Calculated properties

When the (110) surface of Sn7S2Se5 (C2/m) (8.1 Å film) is calculated with r²SCAN (remark: doubtful: it includes the strain energy of another functional's geometry), the surface energy γ is 0.20 J m⁻². We ran SCAN on Ge₂Si (P3m1) and found that its calculated largest energy gap near the Fermi level is 0.631 eV and its calculated E_gap (HOMO-LUMO) is 0.631 eV. We ran PBE+D3(BJ) on ZnCuSe₂ (11-20) (R3m) (7.8 Å film) and found that its DOS within ~0.2 eV of EF is 0.541 states/eV per atom. We ran PET-OMAD-S (machine-learned potential) on Cu₂SrSb₂ (100) (P4/nmm) (9.0 Å film) and found that its surface energy γ is 0.63 J m⁻². When Al substituting for Sn in SnReS3Se (P3m1) (1 in 4) is calculated with vdW-DF-cx (remark: doubtful: it includes the strain energy of another functional's geometry), the substitution energy is -2.04 eV. We ran MACE-MPA-0 (machine-learned potential) on CuCdGeO₄ (Pmc2₁) and found that its bulk modulus K is 106 GPa. When GaIn₂Sb₃ (P3m1) is calculated with LDA (remark: doubtful), the DOS within ~0.2 eV of EF is 0.031 states/eV per atom. When orthorhombic perovskite InLaO₃ (100) (8.9 Å film) is calculated with PBEsol, the E_vac − E_CBM is 3.56 eV.